Simulation summary

Zr2Ga2Al (space group #127) | r2SCAN | quadrupole coupling size (Ga) 20.8 MHz | highest NQR line (Ga) 10.7 MHz | field gradient Vzz (Al) -0.32 ×10²¹ V/m² | field gradient's asymmetry (Al) 0.00 | quadrupole coupling size (Al) 1.13 MHz | highest NQR line (Al) 0.338 MHz
TaVF6 (space group #166) | r2SCAN+U | sizes of spin moments (with spin-orbit coupling, Ta) 0.35 μB | sizes of spin moments (with spin-orbit coupling, V) 2.25 μB | net spin moment (with spin-orbit coupling) 2.04 μB per formula unit
SnBi (space group #119) | r2SCAN+rVV10 | formation energy 0.09 eV per atom
Zr4FeNiAs2 (space group #6) | r2SCAN | mean Bader charge (Zr) 1.43 e | mean Bader charge (Fe) -1.22 e | mean Bader charge (Ni) -1.38 e | mean Bader charge (As) -1.57 e
Sc4Pd5In (space group #123) | r2SCAN | volume 17.8 Å³ per atom
Y6GeAs2Se3 (space group #12) | r2SCAN | band centre from the Fermi level (filled shells, As 4s) -11.40 eV | electrons per atom (filled shells, As 4p) 4.0 | band centre from the Fermi level (filled shells, As 4p) -3.26 eV | electrons per atom (filled shells, Se 4p) 4.7 | band centre from the Fermi level (filled shells, Se 4p) -4.76 eV
NaMgIrH4 (space group #11) | r2SCAN | electron density of states mass 0.95 m_e | effective density of conduction states at 300 K 2.3e+19 per cm³ | distance to the next conduction band 0.18 eV | hole mass 0.53 m_e | hole density of states mass 0.85 m_e | effective density of valence states at 300 K 2e+19 per cm³
La2Pt4Ga3Ge (space group #115) | r2SCAN | electrons per atom (filled shells, Ge 4p) 2.7 | band centre from the Fermi level (filled shells, Ge 4p) -3.53 eV
Pb3O2(SO3) (space group #36) | r2SCAN+rVV10 | electron mass (along b) 0.63 m_e | electron mass (along a) 1.2 m_e | electron mass (along c) 1.6 m_e
AgAuF2 (space group R-3m) | r2SCAN | interband ε2 (0.5 eV) 0.00 | interband ε2 (0.75 eV) 0.00 | interband ε2 (1 eV) 0.00 | interband ε2 (1.25 eV) 0.06 | interband ε2 (1.5 eV) 0.24 | interband ε2 (2 eV) 0.30
MoRuP2 (space group #194) | r2SCAN | unscreened plasma energy of free electrons 2.83 eV | least unscreened plasma energy over polarisations 2.70 eV | lowest plasmon 22.39 eV | sunlight absorbed by an opaque piece 47 % | daylight through a 10 nm film 22 % | width of hyperbolic range 0.00 eV
La3Cr4AmO12 (space group #6) | HSE06 | sizes of the largest moments within atomic spheres (Am) 5.46 μB | sizes of the largest moments within atomic spheres (Cr) 2.41 μB
KHo(SO4)2·H2O (space group #14) | r2SCAN | electrons per atom (filled shells, S 3p) 1.2 | band centre from the valence band top (filled shells, S 3p) -6.00 eV | electrons per atom (filled shells, O 2p) 4.9 | band centre from the valence band top (filled shells, O 2p) -2.83 eV
BaCuScTe3 (space group #63) | r2SCAN+rVV10 | distance to the next valence band 0.05 eV
MnFeRu2 (space group #44) | r2SCAN | plasma frequency 4.00 eV | rms Fermi velocity 3.12 ×10⁵ m/s | resistivity times mean free path 10.7 ×10⁻¹⁶ Ω m² | lowest plasma frequency 2.83 eV | highest plasma frequency 4.96 eV | resistivity times mean free path along best axis 7.38 ×10⁻¹⁶ Ω m²
Zr2CSe (space group #160) | r2SCAN | mean Bader basin volume (Zr) 13.4 Å³ | mean Bader basin volume (C) 15.2 Å³ | mean Bader basin volume (Se) 23.8 Å³
Rb3La2ScTe6 (space group #12) | r2SCAN+rVV10 | quadrupole coupling size (Sc) 1.21 MHz | highest NQR line (Sc) 0.250 MHz
LaInPO (space group R-3m) | r2SCAN | electron effective mass 1.70 electron masses
Ca2Hf3O8 (space group C2/m) | r2SCAN shifted to the HSE06 gap | refractive index at long wavelengths 1.88 | electronic permittivity 3.54 | refractive index at 589 nm 1.91 | birefringence at long wavelengths 0.082 | birefringence at 589 nm 0.087 | Abbe number 47
Mg7Zr (space group I4/mmm) | r2SCAN | log moment slope with log volume 4.11 | hydrostatic bulk modulus 46.3 GPa
CaBi3O(PO4)3 (space group P21/m) | r2SCAN | nearest neighbours (P–O) 1.50 Å | nearest neighbours (Bi–O) 2.09 Å | nearest neighbours (Ca–O) 2.28 Å
C15H10F3N5O2 (space group P-1) | r2SCAN+rVV10 shifted to the HSE06 gap | refractive index at 589 nm (at 39° from c) 1.65 | refractive index at 589 nm (at 32° from a) 2.06 | refractive index at 589 nm (at 17° from b) 2.14
ThAu (space group #63) | r2SCAN | density 13.5 g/cm³
RbPuGe2Cl8 (space group P-1) | r2SCAN+U | magnetic moment 0.42 μB per atom